Simulation summary

Compound & Space group & Case & Functional & Work function [eV] \\
\hline
CrPdAs & Pnma & (010) surface, 5.7 Å film & mBEEF & 4.7 \\